Calculated properties

(101̄)-oriented C₁₆H₃₆Ag₂N₄O₅ surface in No. 5, outermost layer H (out of 3 H), subsurface H (out of CH₃O), C, CH₂O (out of CH₃O), 2 H, 2 H (out of 3 H) and O, from the bulk band edges | HSE | ionization energy: 5.82 eV